Ta2W3C5 (space group P-6m2), neutral W vacancy (site 2 of 2), 40-atom cell, from the pure elements / hybrid DFT (HSE06) (remark: doubtful: it includes the strain energy of another functional's geometry) / formation energy: 6.77 eV
TiSnS3Se, neutral S vacancy (site 4 of 6) in a sheet, 36-atom cell / r2SCAN+rVV10 / net spin moment of the cell: 2 μB / largest spin moment on one atom: 0.550 μB
(100)-oriented GeIr2LaP surface (space group P4/nmm), 8.3-Å-thick slab / HISS+SOC / density of states within about 0.2 eV of the Fermi level: 0.319 states/eV per atom
Cu3Ge4La2Pt (space group P-4m2), neutral vacant La site, supercell size: 30 atoms / DFT (r2SCAN) / density of states within about 0.4 eV of the Fermi level: 0.458 states/eV per atom
Bi2Sr3 (space group R-3c) / vdW-DF2 / calculated widest gap near the Fermi level: 0.590 eV / calculated gap between filled and empty levels: 0.590 eV
Y3PdAg2 (space group P4/mmm), (110) surface, 10.0 Å film / DFT (PBEsol) / density of states within about 0.2 eV of the Fermi level: 0.827 states/eV per atom
BiTe2 (space group C2/m), 2D sheet, 3L / optB86b-vdW / electron affinity: 4.14 eV
Y5SiSe5 (space group P-1), neutral Y vacancy (site 2 of 3), 33-atom cell / DFT (r2SCAN) / density of states within about 0.4 eV of the Fermi level: 0.083 states/eV per atom